Simulation summary

KIrF$_6$ (potassium hexafluoroiridate(V)) in R-3m, No. 166, (11-20) surface plane, film thickness 7.6 Å
functional: DFT-HSE06
computed E$_{gap}$: 1.95 eV